Formula; Space group; System; Functional; Remark; Result
the gas-phase dissociative ionization e⁻ + Al(AsH3) → Al + AsH3⁺ + 2 e⁻; -; -; r²SCAN-D4//ωB97X-D3(BJ); not checked against measurements; thermodynamic energy threshold E_thr at 0 K 10.05 eV
amorphous In-Ga-Zn-O (In:Ga:Zn = 1:1:2); -; "Zn atom (bonded to 4 O; 2.94 Å from the defect) at an O vacancy holding one H (charge +1; as H on metal; the missing O was bonded to 1 In and 2 Zn; nearest metals Zn at 1.8 Å, In at 2.0 Å, Zn at 2.8 Å, Zn at 2.9 Å and Zn at 3.0 Å)"; HSE06 on r²SCAN geometries; "such values missed their lab check; a learned potential made the glass"; C_Q(⁶⁷Zn) -21.0 MHz
monoclinic ZnGaInO4; P2/m, No. 10; Au_Ga defect, with its cations ordered, net spin 1 μB at charge +1 and 0 μB at charge 0; DFT (r2SCAN); this method missed its lab check; "(+/0) donor level above the valence band 0.02 eV; (+/0) donor level below the conduction band 1.77 eV"
reaction of H3PO4(aq) with the low-k SiOCH model cluster Si(OSiH3)2(CH3)-OSiH3 that cleaves the Si–O bond; -; 3 further explicit waters, etchant at 1 mol/L, associative path; r²SCAN-D4/SMD//B3LYP-D4; this method missed its lab check; "G(reactant complex) − G(separated reactants) at 25 °C 24.2 kJ/mol; free energy ΔG of the reaction intermediate referenced to infinitely separated reactants (adduct, 25 °C) 84.5 kJ/mol; G_rel of transition state 2 (H transfer and Si–O bond rupture, 25 °C, zero at the isolated reactants) 83.4 kJ/mol; ΔG(separated reactants → product complex) at 25 °C 16.6 kJ/mol"
dissociation step *CHOH → *CH + *OH on the (110) facet of RhAl terminated by both Al and Rh; -; -; optB88-vdW//rev-vdW-DF2; not checked against measurements; energy of reaction with all species adsorbed separately -0.65 eV
tetragonal (P42/nmc) Hf0.5Zr0.5O2 co-doped with Al on 6.25% and Y on 6.25% of the cation sites, with compensating vacancies on 3.12% of the O sites; -; stress-free, one quasi-random Hf14Zr14Al2Y2O62 cell; r²SCAN+rVV10; the tetragonal cell is distorted, and is tetragonal only on average; cell volume divided by the number of cation sites 33.39 Å³
amorphous In-Ga-Zn-O (In:Ga:Zn = 1:1:4); -; "O atom (bonded to 1 In, 1 Ga and 3 Zn; to 1 In, 1 Ga and 2 Zn without the defect; 3.31 Å from the defect) at interstitial H (charge +1; as a hydroxyl; nearest metals Zn at 2.3 Å, Zn at 2.4 Å, Zn at 2.4 Å, In at 2.5 Å and Zn at 2.6 Å)"; HSE06 on r²SCAN geometries; "such values missed their lab check; a learned potential made the glass; includes a lasting rearrangement of the glass"; NQCC C_Q for ¹⁷O -2.27 MHz
amorphous In-Ga-Zn-O (In:Ga:Zn = 5:1:6); -; "Zn atom (bonded to 4 O; 3.26 Å from the defect) at interstitial H (charge -1; as a hydroxyl; nearest metals In at 2.6 Å, Zn at 2.6 Å, In at 2.7 Å, Zn at 2.7 Å and In at 2.8 Å)"; DFT (r2SCAN); "such values missed their lab check; a learned potential made the glass; the structure isn't a minimum in HSE06; it may ionize in a larger cell; metals trap two of the electrons, and in HSE06 such forms are almost never as stable as charge +1"; "C_Q(⁶⁷Zn) -21.8 MHz; EFG asymmetry parameter η 0.25"
Si-terminated NiSi2(111) with one Si atom in the surface plane replaced by As; -; -; BEEF-vdW on rescaled rev-vdW-DF2 geometries; the same calculation in rev-vdW-DF2 missed its lab check on pure metals; "substitution energy of As for Si (As referenced to gas-phase AsH3 minus 3/2 H2, Si to solid Si) -1.01 eV; segregation energy ΔE_seg referenced to a like site 4.6 Å beneath the surface (negative values favour this site) -1.13 eV"
decomposition of adsorbed CCCC to 2 C2* on tetragonal WSi2(112) terminated by Si; -; -; harmonic transition-state theory on optB88-vdW//rev-vdW-DF2; "the same calculation in rev-vdW-DF2 missed its lab check on barriers; the saddle has no imaginary mode on a rigid slab; the surface itself rearranges"; "log10(k_1/s⁻¹), forward step, T = 200 °C -4.7; log10(k_1/s⁻¹), forward step, T = 300 °C -1.5; log10(k_1/s⁻¹), forward step, T = 400 °C 0.9; log10(k_rev/s⁻¹) at 300 °C, per site at unit coverages 5.0"
amorphous In-Ga-Zn-O (In:Ga:Zn = 4:2:3); -; Zn atom (bonded to 4 O at 1.93 to 2.00 Å), defect-free, quenched sample 6; DFT (r2SCAN); "such values missed their lab check; a learned potential made the glass"; "C_Q(⁶⁷Zn) 14.0 MHz; EFG asymmetry parameter η 0.76"
AlH(CH3)F adsorbed on Al-terminated Al3Ta(110); -; -; rev-vdW-DF2; this method missed its lab check on binding energies; "harmonic-oscillator adsorption free energy at 10 Pa, 200 °C -0.63 eV; harmonic-oscillator adsorption free energy at 10 Pa, 300 °C -0.36 eV; harmonic-oscillator adsorption free energy at 10 Pa, 400 °C -0.08 eV"
hydroxylated m-HfO2(-111) with 2.3 terminal and 2.3 bridging OH groups per nm²; -; band of the O-H stretch of hydrogen-bonded OH bonded to two Hf (one mode per cell) at the reacting site before the step O-H* + SiMe3Cl → O-SiMe3* + HCl, 1.3 nm² cell; r²SCAN+rVV10; -; "⟨d⟩ of the stretching bonds 0.997 Å; longitudinal Cartesian force constant between the bonded atoms 34.0 eV/Å²; H···O hydrogen bond distance 1.73 Å"
initially bare NiSi(010), in the setting Pnma, whose b is the shortest axis, after adsorbing 0.9 Cl per nm²; -; 1.13 nm² cell; r²SCAN+rVV10; the starting surface has a lower form; "average Bader charge, before surface modification, on surface Si atoms that receive 1 added Cl 0.27 e; mean net atomic charge (Bader) after modification, surface Si with 1 added Cl neighbors 0.87 e; initial average length of the back bonds to nickel and silicon left intact by the modification, for surface silicon that binds 1 of the introduced chlorine atoms 2.349 Å; post-modification mean length of intact back-bonds to Ni and Si at surface Si sites with 1 added Cl 2.396 Å"
gaseous Ru(CO)(PH3); -; name: carbonyl(phosphine)ruthenium; binary-encounter-Bethe (BEB) theory on Hartree-Fock orbitals with an ωB97M-V threshold; "not checked against measurements; Hartree-Fock's electronic state may differ from DFT's; a ground state's spin is unsure"; "total electron-impact ionization cross section at 8 eV 0.139 Å²; total electron-impact ionization cross section at 10 eV 0.844 Å²; total electron-impact ionization cross section at 12 eV 1.83 Å²; total electron-impact ionization cross section at 15 eV 3.42 Å²; total electron-impact ionization cross section at 20 eV 6.32 Å²; total electron-impact ionization cross section at 30 eV 10.3 Å²"
oxygen interstitial defect in a-Ga-Zn-O, Ga/Zn = 2/1; -; charge 0, as a peroxide ion, with O bonded to Zn at 1.94 Å, Ga at 2.20 Å, and O bonded to Ga at 1.90 Å, Zn at 2.00 Å; DFT (r2SCAN); a learned potential made the glass; "bond distance R_O–O 1.488 Å; highest harmonic frequency from a partial Hessian of the defect atoms only 880 cm^-1; average Bader charge of those O atoms -0.71 e"
aqueous cleavage of the Si-O bond of Si(CH3)2(CH2OC(O)(C(CH3)(=CH2)))-OCH2CH3 by acid hydrolysis with H3O⁺; -; 3 further explicit waters, etchant at 1 mol/L, associative path; PBE0-D3(BJ)/SMD//B3LYP-D4; "this method missed its lab check; the change with temperature is unreliable"; "log10 of the pseudo-first-order Eyring rate constant per bond in s⁻¹ at 80 °C and 1 mol/L etchant 0.9; log10 of the pseudo-first-order Eyring rate constant per bond in s⁻¹ at 160 °C and 1 mol/L etchant 1.2"
the gas-phase reaction NiI → Ni + I; -; -; r²SCAN-D4//PBE0-D3(BJ); "spin-orbit coupling is treated only roughly; a ground state's spin is unsure"; BDE at 298 K 267.9 kJ/mol
zinc-blende GaP; F-43m; O on P's site, net spin 1 μB at charge 0 and 0 μB at charge -1; HISS; "one vibration describes it poorly; such values missed their lab check"; "Huang–Rhys factor for lattice relaxation after the charge-state change -1 → 0, evaluated in charge state 0 79; ħω_eff, charge state q = 0, along the 0/-1 configuration coordinate 16 meV; Huang–Rhys factor for lattice relaxation after the charge-state change 0 → -1, evaluated in charge state -1 25; ħω_eff, charge state q = -1, along the 0/-1 configuration coordinate 20 meV; PL FWHM (0 K, hole capture, initial charge -1) 0.22 eV"
SiHN(CH3)2* → SiN(CH3)2* + H* on the Si-terminated Mo5Si3(110) surface; -; -; optB88-vdW//rev-vdW-DF2; the same calculation in rev-vdW-DF2 missed its lab check; E_TS − E_IS, with the adsorbed reactant as initial state 0.47 eV
initially unpassivated gold (100) surface with bromine adsorbed to an areal density of 8.9 atoms/nm²; -; 1.34 nm² cell; r²SCAN+rVV10; a rebuilt layer, which a real surface needn't reach; back bonds broken per computational cell 14
cubic Ta; Im-3m, No. 229; isolated 0.66 nm thick (100) slab, 4 atomic layers, 300 K, current along [011]; PBEsol + non-self-consistent spin-orbit coupling on rescaled r²SCAN geometries; not checked against measurements; "Sharvin conductance per width G_Sh/W at a Fermi-level offset of -0.2 eV 9.04 G₀/nm; Sharvin conductance per width G_Sh/W at a Fermi-level offset of -0.1 eV 8.40 G₀/nm; Sharvin conductance per width G_Sh/W at a Fermi-level offset of +0.1 eV 7.76 G₀/nm; Sharvin conductance per width G_Sh/W at a Fermi-level offset of +0.2 eV 7.84 G₀/nm"
Cl-atom loss on electron ionization of gaseous POCl3 (products: POCl2⁺ + Cl + 2 e⁻); -; -; CCSD(T)//ωB97X-D3(BJ); not checked against measurements; thermodynamic energy threshold E_thr at 0 K 12.51 eV
H-passivated Si(100)-2×1 surface made up of H–Si–Si–H dimers; -; gain peak (mostly the N-C stretch of CH3 bonded to N) in the infrared difference spectrum (after less before, reacting groups only, field normal to the surface, 20 cm-1 line width) of the step Si-H* + Hf(NEtMe)4 → Si-Hf(NEtMe)3* + HNEtMe, 1.2 nm² cell; r²SCAN+rVV10; "not checked against measurements; this method's intensities are noisy on Si and Ge, and weak ones by twofold or more; the product may have lower forms"; IR intensity gain per cell, expressed as a single line of equal peak height 7.5 km/mol
gas-phase ion-pair formation e⁻ + TaEtCl2 → TaCl2⁻ + C2H5⁺ + e⁻; -; -; PBE0-D3(BJ)//ωB97X-D3(BJ); "not checked against measurements; a ground state's spin is unsure"; thermodynamic energy threshold E_thr at 0 K 9.64 eV
decomposition of surface-bound CH3CHOH to surface-bound CH3CHO and hydrogen adatom on Ru(0001); -; -; r²SCAN+rVV10//rev-vdW-DF2; the same calculation in rev-vdW-DF2 missed its lab check; E_TS − E_IS, with the adsorbed reactant as initial state 0.80 eV
single K interstitial in amorphous sp² BN; -; charge +1, mean over cells; DD-PBE0 on r²SCAN geometries; "not checked against measurements; the glass is a bond-switching model; the guest binds to a flaw of the glass in some cells; may be too low, as a lower state was found; a saddle is unconfirmed; a lower path may be missing"; E_m (10 Å, from lowest-energy site) 3.39 eV
CCCCC* dissociation into CCCC* and C* on Ir(111); -; -; RPBE//rev-vdW-DF2; not checked against measurements; energy of reaction with all species adsorbed separately -0.06 eV
B2 GaRh; Pm-3m, No. 221; r2SCAN structure; DFT-PBEsol; -; ρ₀λ product (constant mean free path approximation) 13.9 ×10⁻¹⁶ Ω m²
a-Al2O3 (7.2 OH/nm²); -; "Mo(C6H6)2 adsorbed on a full inhibitor layer of aniline (bound by aniline + OH* → C6H6N* + H2O; 4.5 per nm²), 1.11 nm² cell"; r²SCAN+rVV10; "one patch of a glass that a learned potential made; the slab has a lower form"; "minimum molecule–inhibitor H–H distance 2.26 Å; elevation of the precursor's Mo above the highest non-hydrogen atom of the undisturbed layer 3.0 Å; Bader net charge of the adsorbate 0.01 e"
the transition state in the aqueous oxidation of the Si-Si bond of SiH-Si under the dimer of a nine-atom cage cut from Si(100) and capped with H (a cluster model of silicon) by peracetic acid; -; "3 further explicit waters, etchant at 1 mol/L, one-step oxidation; at this point: 2 Si-O bonds form, Si-Si breaks, O-O breaks and 4 H transfers"; ωB97M-V/SMD//B3LYP-D4; -; "Si-Si Wiberg bond order (bond to the leaving group) 0.77; partial charge on the central Si from IAO population analysis 0.41 e; leaving-silicon IAO charge 0.19 e; Si-O WBO (bond being formed) 0.42"
bare Mo(110) slab; -; "reaction [C2H5O]* + Mo(CO)6 → [C2H5O]Mo(CO)5* + CO at a full inhibitor layer of ethanol (bound by EtOH → C2H5O* + ½ H2; 5.9 per nm²), 1.54 nm² cell"; optB88-vdW//r²SCAN+rVV10; not checked against measurements; energy change of reaction from isolated reactants to adsorbed products -0.43 eV